Calculated properties

Q: What does PBEsol on r²SCAN+rVV10 geometries give for an isolated slab with 6 metal-atom layers built from bulk P42/nmc ZrO2 in the (110) orientation (indexed on a 3.6 × 3.6 × 5.2 Å cell, with 1 × (O replaced by NH) on each face per 26 Å² cell) (remark: not checked against measurements; it may have no barrier to the lower form; sensitive to the arrangement of H; only metastable)?
A: The abs(E_vac(top face) − E_vac(bottom face)) is 0.01 eV.